Computed values

r2SCAN+rVV10 run on unsupported 6-cation-layer (001) slab cleaved from ferroelectric o-Hf0.5Zr0.5O2 (Pca21), c is the polar axis, cation planes alternate between Hf and Zr, per 1×2 cell of 53 Å²: 3 × F⁻ addition on the positive surface, 3 × O-to-F exchange on the negative surface (remark: not checked against measurements; it may have no barrier to the lower form; only metastable) finished: vacuum level at the polarization's positive face minus that at its negative face = -0.15 eV
LDA on r2SCAN+rVV10 geometries run on unsupported 12-cation-layer (011) slab cleaved from ferroelectric o-HfO2 (Pca21), polarization along c, per 37 Å² cell: 3 H2O on each side, 1 H⁺ removed from the positive side and added to the negative side (remark: not checked against measurements; some molecules are loosely bound and turn easily; sensitive to the arrangement of H) finished: vacuum level at the polarization's positive face minus that at its negative face = -0.07 eV
PBEsol on r2SCAN+rVV10 geometries run on a free-standing (101) film of 8 cation layers cut from polar orthorhombic (Pca21) ZrO2, polar axis c, with 2 H2O taken up on each face per 37 Å² cell (remark: not checked against measurements; it may have no barrier to the lower form; sensitive to the arrangement of H; only metastable) finished: vacuum level at the polarization's positive face minus that at its negative face = -1.79 eV